First-principles data

LAK predicts that an oxygen vacancy in an O-excess (6.2 nm⁻²) stack of amorphous HfO2 between W(110) electrodes (interface 1, a-HfO2 side, 9.6 Å from the electrode's surface plane, site bonded to 3 Hf, 8.8×10¹³ /cm²) (remark: one site in one model; only metastable here) has a defect charge q for the Fermi level at that of the electrode of 0.00 e.
DFT (r2SCAN) gives interstitial O in a stack of monoclinic HfO2(010) sandwiched between TiN(001) electrodes (monoclinic HfO2 side of interface 1, 6.4 Å from the outer electrode plane, sheet density 9.4×10¹³ cm⁻²) (remark: one site in one model; the defect moves or rebonds away from this site; includes another atom's leaving its site) a defect charge q for the Fermi level at that of the electrode of -2 e, an electron transfer to the electrode from the defect (QTAIM/Bader), number of electrons of -0.95, an oxygen Bader charge of -1.33 e and an O–Hf bond length, the shortest bond of the O atom of 1.98 Å.
DFT (r2SCAN) gives the Zr site occupied by La in a stack of amorphous ZrO2 between two TiN(001) contacts with an extra 5.2 O per nm² (interface 1, a-ZrO2 side, 8.9 Å from the electrode's surface plane, site bonded to 6 O, 8.6×10¹³ /cm²) (remark: one site in one model; the charge is unsure) a defect charge q for the Fermi level at that of the electrode of -1 e.
hybrid DFT (HSE06) predicts that an O vacancy in a stack of monoclinic HfO2(001) sandwiched between TaN(001) electrodes (site in the monoclinic-phase HfO2 film with 3 Hf bonds, 7.6 Å from the electrode's outermost plane at interface 1, 7.5×10¹³ cm⁻²) (remark: one site in one model) has a defect charge q for the Fermi level at that of the electrode of 0.00 e and a minimum Hf-Hf distance across the vacant site of 3.21 Å.